hexagonal Ti6PtGe2 (space group P-62m, no. 189), (10-10) surface plane, 18.6 Å thick film; DFT (PBEsol); WF: 4.14 eV
CsK3Mg2Pb2 (space group Pm); r2SCAN meta-GGA; unit cell dimension a: 7.105 angstrom; length of lattice vector b: 6.631 angstrom; lattice parameter c: 7.439 angstrom
tetragonal CuNi5Te8 (space group I-4m2, no. 119), neutral vacancy on the nickel sublattice (VNi) (4-fold site), 28-site supercell, all Δμ = 0 relative to the elemental phases; DFT (PBEsol); defect formation enthalpy ΔH_f: 0.37 eV
tetragonal LaIr4Ge6 (space group I-42m, no. 121), (001) surface plane, 4.5 Å thick film; r2SCAN+SOC; average DOS within approximately ±0.2 eV of the Fermi level: 0.480 states/eV per atom
monoclinic SrPb2O2Cl2 (space group C2/m, no. 12), neutral lead antisite on the strontium site (PbSr), 28-atom simulation cell; M06-SX; calculated max. energy gap near E_F: 3.345 eV; calculated gap between the highest occupied and lowest unoccupied levels: 3.345 eV
tetragonal Li2AgAsS4 (space group I-42m, no. 121), (100) surface plane, 8.3 Å thick film; r2SCAN+rVV10; electron affinity χ: 4.77 eV
A15 Nb3Rh, palladium at the niobium position (PdNb), on 1 of 24 sublattice sites; optB86b-vdW (remark: doubtful: it includes the strain energy of another functional's geometry); substitutional energy: 0.08 eV
tetragonal Ta2Pt9Al (space group P4/mmm, no. 123), neutral vacancy on the platinum sublattice (VPt) (site 2 of 4), 24-site supercell, all Δμ = 0 relative to the elemental phases; WC (remark: doubtful: it includes the strain energy of another functional's geometry); defect formation enthalpy ΔH_f: 2.19 eV
Ta5W4 (space group I4/mmm), (110) surface, 20.5 Å film; HSE06 hybrid DFT; WF: 5.00 eV
rhombohedral Ti3Si5C8 (space group R3m, no. 160), germanium at the silicon position (GeSi) (site 1 of 5), 5% Ge doping; DSH+SOC; calculated max. energy gap near E_F: 1.615 eV; calculated gap between the highest occupied and lowest unoccupied levels: 1.615 eV
triclinic ordered Al0.75Ga0.25P0.5As0.5 (space group P-1, no. 2); r2SCAN meta-GGA; enthalpy of formation: -0.36 eV/atom
tetragonal RbLi2F3 (space group I4/mmm, no. 139), (100) surface plane, 5.8 Å thick film; r2SCAN meta-GGA; surface energy per unit area: 0.49 J m⁻²
trigonal Ti6Al2O (space group P-3m1, no. 164), (10-10) surface plane, 9.9 Å thick film; SCAN (remark: doubtful: it includes the strain energy of another functional's geometry); surface energy per unit area: 2.09 J m⁻²
orthorhombic PdAg3 (space group Pmmn, no. 59); BLYP; atomic volume: 18.6 A^3/atom
triclinic Hf2ZrSn2Se10 (space group P-1, no. 2), neutral vacancy on the tin sublattice (VSn), 30-site supercell, all Δμ = 0 relative to the elemental phases; HSE06+D3(BJ) (remark: doubtful: it includes the strain energy of another functional's geometry); defect formation enthalpy ΔH_f: 4.43 eV
Pt4Au4MgAg7 (space group R3m); BEEF-vdW (remark: doubtful: it includes the strain energy of another functional's geometry); enthalpy of formation: -0.09 eV/atom